Calculated properties

Q: What does DFT (PBEsol) give for ScS (P63/mmc, hexagonal)?
A: The bulk modulus B is 109 GPa.